## Cr³⁺:Cs2LiInF6
embedded-cluster CASCI(3,5) on r2SCAN orbitals results
²E energy: 1.953 eV
Stokes shift ΔE_S(⁴T_2): 0.387 eV
emission energy E_em: 1.325 eV